Calculated properties

Within r2SCAN+rVV10, the reaction O-Sn(iPr)(NMe2)2* + H2O → O-Sn(iPr)(NMe2)(OH)* + HNMe2 (co-reactant's ligand exchange; following O-H* + Sn(iPr)(NMe2)3 → O-Sn(iPr)(NMe2)2* + HNMe2; the grafted Sn is bonded to one O of the surface) on OH-covered bixbyite In2O3(111), bridging OH site density 3.4 per nm² (1.78 nm² surface cell) is found to have a Sn-O bond length of the newly formed bond in the product of 2.03 angstrom. Germanium at the gallium position adjacent to calcium at the gallium position in GaN (gallium(III) nitride) (charge +1, spin 1/2, about C1 symmetry, nucleus: Ga with 4 N at 1.92 to 1.96 Å, 1.96 Å from the atom with the most spin, the lower in isotropic coupling's size of 2 such) was studied in HSE06 (remark: the isotropic part lacks core polarization), where its smallest-magnitude principal value of the ⁶⁹Ga hyperfine tensor equals -94.9 MHz, its gallium-69 hyperfine parameter along the principal axis of second-strongest coupling equals -98.0 MHz and its ⁶⁹Ga principal hyperfine coupling constant (largest in magnitude) equals -99.8 MHz. Within HSE06, carbon at the nitrogen position adjacent to boron at the silicon position in Si2N2O (disilicon dinitride oxide) (space group Cmc21, #36) (charge -1, spin 1/2, about C1 symmetry, nucleus: C with 1 B at 1.63 Å and 2 Si at 1.81 Å, part of the defect and with the most spin) is found to have a smallest-magnitude principal component of the carbon-13 HFC tensor of -2.40 MHz, a ¹³C hyperfine principal value A2 (intermediate in magnitude) of -2.57 MHz, a largest-magnitude principal component of the carbon-13 HFC tensor of 199 MHz and a core-polarization correction to the ¹³C Fermi-contact hyperfine coupling of -76.0 MHz. the aqueous cleavage of the W-N bond of WO2(OH)-NHWO2OH (a cluster model of the oxidised surface of a nitride of W) by HF (3 further explicit waters, etchant at 1 mol/L, a path on which the metal first binds the new group) was studied in LC-ωPBE-D3(BJ)/SMD//B3LYP-D4 (remark: this method missed its lab check; includes the metal's uptake of water; the metal may hold too few waters; forms with a further bridge, which can be much lower, were left out), where its G(reactant complex) − G(separated reactants) at 25 °C equals -39.8 kJ/mol, its ΔG of TS1 for W-F bond formation at 25 °C with respect to the separate reactants equals -28.7 kJ/mol, its free energy at 25 °C of the intermediate with the bond unbroken and a new non-aqua ligand on the metal centre, relative to the isolated reactants equals -31.5 kJ/mol and its G(product complex) − G(separated reactants) at 25 °C equals -123.7 kJ/mol. Nitrogen at the oxygen position adjacent to calcium at the yttrium position in cubic yttria (C1 geometry, q = +3) was studied in PBEsol at r2SCAN's lattice, where its mean separation of the defect's nitrogen atom from 2 neighbouring oxygen atoms equals 1.370 angstrom. Within r2SCAN+rVV10, the reaction O-H* + Zr(MeCp)2Me(OMe) → O-Zr(MeCp)2(OMe)* + CH4 (first ligand exchange) on hydroxylated m-ZrO2(-111) surface with 4.5 nm⁻² of bridging OH (1.33 nm² supercell) is found to have a TS bond length of the new H-C bond of 1.47 angstrom, a TS bond length of the new Zr-O bond of 2.11 angstrom, a TS bond length of the scissile O-H bond of 1.16 angstrom, a TS bond length of the scissile Zr-C bond of 2.69 angstrom and a lower bound on the imaginary frequency of the transition state of 1026 cm⁻¹. A copper interstitial adjacent to gallium at the aluminum position in alpha-aluminum oxide (charge +2, spin 1/2, about C1 symmetry, nucleus: Ga with 6 O at 1.86 to 2.17 Å, part of the defect, 3.76 Å from the atom with the most spin) was studied in r2SCAN on HSE06 geometries (remark: the isotropic part lacks core polarization; in a test radical the isotropic part was over 25% off the all-electron value), where its A_iso(⁶⁹Ga) equals 7.05 MHz and its Ga-69 dipolar hyperfine constant A_dip (A∥ = A_iso + 2A_dip) equals 1.50 MHz. P on Au's site at the intrinsic stacking fault on (111) in Au (space group Fm-3m) was studied in r2SCAN (VASP) (remark: not checked against measurements; a lower structure may be missing), where its segregation energy at the site closest to the fault plane (negative = bound) equals -0.069 eV. A surface Ga atom (bonded to 4 O; 0.5 Å below the adsorbate-free surface's top heavy atom) beside reacted BCl3 (split into BCl2 (on Ga and O) and Cl (on Ga)) on clean β-Ga2O3(010) surface (coverage 0.73 × 10¹⁴ cm⁻²) was studied in HSE06 ΔSCF on r2SCAN+rVV10 geometries (remark: its lab check passed, but had no case like this; the surface is metastable, as it has a lower form; its calibration, in a metal, may not carry over; other products may be lower), where its Ga 2p3/2 binding energy (referenced to the vacuum level of the adsorbate-free surface, calibrated to one measured line) equals 1124.14 eV. Mg/Ge co-doped rocksalt AlN with 8.33% Mg and 8.33% Ge on the cation sites (σ = 0, single SQS configuration, Al40Mg4Ge4N48) was studied in r2SCAN+rVV10 (remark: the same calculation in HSE06 missed its lab check), where its calculated band gap Eg (counting any defect levels) equals 3.44 eV. gaseous NiCl2(NCMe) (name: (acetonitrile)dichloronickel) was studied in G0W0@ωB97X-D3(BJ)//ωB97X-D3(BJ) (remark: not checked against measurements), where its binding energy of the occupied level numbered 13 from the HOMO, degenerate sets counted once equals 11.7 eV, its binding energy of the occupied level numbered 14 from the HOMO, degenerate sets counted once equals 13.1 eV, its binding energy of the occupied level numbered 15 from the HOMO, degenerate sets counted once equals 13.2 eV, its binding energy of the occupied level numbered 16 from the HOMO, degenerate sets counted once equals 13.3 eV, its binding energy of the occupied level numbered 17 from the HOMO, degenerate sets counted once equals 13.9 eV and its binding energy of the occupied level numbered 18 from the HOMO, degenerate sets counted once equals 14.2 eV. Within RPBE, the molybdenum–vacancy pair moving on the nickel sublattice in Ni (nickel) (path: the lowest for long-range travel) is found to have an E_mig of 1.08 eV. Oxygen at the arsenic position adjacent to oxygen at the arsenic position in AlAs (aluminum arsenide) (charge +2, atom: As with 4 Al at 2.45 to 2.58 Å, 3.8 Å from the defect) was studied in PBEsol ΔSCF on r2SCAN geometries (remark: such values missed their lab check; one k-point can split like atoms by about 0.3 eV), where its As 3d core-level shift relative to the perfect crystal equals 0.61 eV. Magnesium at the gallium position in GaP (gallium(III) phosphide) (most stable configuration of each charge state) was studied in r2SCAN (remark: not checked against measurements), where its relaxation volume in charge state -1 with the Fermi level at the valence band maximum equals 7.0 Å3, its relaxation volume of the defect with charge -1, electron chemical potential at the CBM equals 10.0 Å3, its change in formation energy per unit tensile biaxial strain in the (001) plane for charge state -1 with the Fermi level at the valence band maximum equals -44 meV/% and its rate of change of formation energy with axial tensile strain, stress applied along [110] only, charge -1, electron chemical potential at the valence band maximum equals -22 meV/%. the aqueous cleavage of the Si-N bond of SiCl(OH)2-NHSiH3 (a cluster model of nitride with leftover Cl) by H2PO4⁻ (extra explicit waters: 3, etchant: 1 M, mechanism: associative) was studied in PBE0-D3(BJ)/SMD//B3LYP-D4 (remark: this method missed its lab check), where its G(product complex) − G(separated reactants) at 25 °C equals -27.7 kJ/mol. the transition state of the gas-phase protolysis Sb(N(CH3)2)3 + N2H4 → Sb(N(CH3)2)2(NH2NH) + HN(CH3)2 (on the singlet potential energy surface) was studied in ωB97X-D3(BJ), where its imaginary frequency ν‡ (absolute value) equals 1093 cm⁻¹ and its total Hirshfeld charge of the reactant 1 fragment equals 0.12 e.